compound & symmetry & method & resistivity at 300 K of a square wire 8 nm wide in r2SCAN [μΩ cm] \\
\hline
Hf2BTe & P63/mmc & r²SCAN & 41.2 \\
Zr6N5 & P4/mmm & r²SCAN & 62.0 \\
K8LiTe & #156 & r²SCAN & 21.1 \\
ScVB4 & #191 & r²SCAN & 23.5 \\
RbNb6S8 & P-6 & r²SCAN & 71.5 \\
Pt3B2 & #167 & r²SCAN & 29.0 \\
β″-MgAl3 & - & r²SCAN & 13.6 \\
Rb2Au3 & #71 & r²SCAN & 21.4 \\
Pd2AuZn & P4/mmm & r²SCAN & 23.1 \\
KBaAu4 & #191 & r²SCAN & 31.8 \\
Zr3VBeB7 & #156 & r²SCAN & 32.4 \\
LuNi2Cu2Al & #65 & r²SCAN & 15.5 \\